Computed values

DFT-r2SCAN run on missing O atom with Se added, near the boundary of amorphous Al2O3 on amorphous InGaZnO4, 0.6 Å into the amorphous Al2O3 from interface 1 (remark: one site in one model; a lower structure may be missing; the passivant doesn't stay bonded at the defect; includes a wider rearrangement of the stack; its depth differs with its charge; not checked against measurements) finished: binding energy of Se relative to a free Se atom (positive if bound), Fermi level at the VBM of amorphous InGaZnO4 = 1.80 eV, Eb(Se) at EF = midgap of a-InGaZnO4 (vs. free Se atom, Eb > 0 means bound) = 0.29 eV
DFT-HSE06 run on near-interfacial V_O defect with one Se atom added, a-SiO2 on a-InGaZnO4, model #2, 0.5 Å into the amorphous InGaZnO4 from interface 1 (remark: one site in one model; includes a wider rearrangement of the stack; not checked against measurements) finished: energy gain on capture of a free Se atom (positive if bound) without change of the charge state +1 = 2.98 eV, energy gain on capture of a free Se atom (positive if bound) without change of the charge state 0 = 4.33 eV